First-principles data

1. SrGeAs₂ (C2/c): r²SCAN+rVV10 nearest-neighbour Ge–As distance 2.40 Å, nearest-neighbour Sr–As distance 3.07 Å
2. GaCr₂C (R3̄m): r2SCAN elastic stiffness C11 259 GPa, elastic stiffness C12 93.7 GPa, elastic stiffness C13 73.1 GPa, elastic stiffness C33 290 GPa, elastic stiffness C44 82.9 GPa, elastic stiffness C14 13.2 GPa